{"compound": "VMg5O6", "space_group": "C2/m, No. 12", "method": "LDA", "average volume per atom [Å³ per atom]": 9.2}
{"compound": "Zn4MgSeTe4", "space_group": "Imm2, No. 44", "system": "+2.4% [001] uniaxial strain", "method": "M06-SX", "calculated Eg^dir [eV]": 2.289}
{"compound": "AlSc2LuN4", "space_group": "R3m, No. 160", "method": "PET-OMAD-S (machine-learned potential)", "min. optical phonon freq. at Γ (imag. as negative) [cm-1]": 100.4, "average lattice thermal conductivity at room temperature [W/(m·K)]": 8.727, "κph(300 K) perpendicular to the c axis [W/(m·K)]": 10.78, "c-axis phonon thermal conductivity κph at room temperature [W/(m·K)]": 4.617, "average κL at room temperature (isotopically pure) [W/(m·K)]": 8.729}
{"compound": "LiScPt", "space_group": "P21/m", "method": "HSE06", "calculated energy gap [eV]": 0.00}
{"compound": "PbSrBa", "space_group": "F-43m, No. 216", "method": "PET-OMAD-S (machine-learned potential)", "GH [GPa]": 7.94, "E_VRH [GPa]": 20.90, "second-order elastic constant C11 [GPa]": 35.81, "second-order elastic constant C12 [GPa]": 10.55, "second-order elastic constant C44 [GPa]": 5.76, "Poisson's ratio νH in the Hill approximation": 0.316}
{"compound": "RaLi4Sb2", "space_group": "R-3m, No. 166", "system": "biaxially strained by -1% in the (0001) plane", "method": "r2SCAN", "strain-induced change in total energy [meV per atom]": 1.302, "direction-averaged in-plane stress σip (positive for tension) [GPa]": -0.823}
{"compound": "Al3GaAsSb3", "space_group": "P3m1, No. 156", "system": "-1.2% [0001] uniaxial strain", "method": "revM06", "calculated energy gap [eV]": 1.63}
{"compound": "InNaGeO4", "space_group": "I-4, No. 82", "method": "r2SCAN+rVV10", "electron effective mass m* [m0]": 0.40}
{"compound": "ordered W0.5Mo0.5Pt", "space_group": "P4/mmm, No. 123", "method": "r2SCAN", "electronic density of states near the Fermi level (within about 0.2 eV) [states/eV per atom]": 0.748, "average band velocity magnitude at EF [10⁵ m/s]": 3.329, "directionally averaged bare plasma frequency [eV]": 4.966, "in-plane Drude plasma frequency [eV]": 4.654, "c-axis Drude plasma frequency [eV]": 5.538, "direction-averaged ρλ [10⁻¹⁶ Ω m²]": 10.70}
{"compound": "Zr2Ge", "space_group": "I4/mcm, No. 140", "method": "MACE-MPA-0 (machine-learned potential)", "average volume per atom [Å³ per atom]": 20.1}
{"compound": "Be2STe", "space_group": "I-42d", "method": "PBEsol", "total (electronic + ionic) dielectric constant": 8.4}
{"compound": "PtMoNb2", "space_group": "P4/mmm, No. 123", "method": "PBEsol", "bulk modulus [GPa]": 236}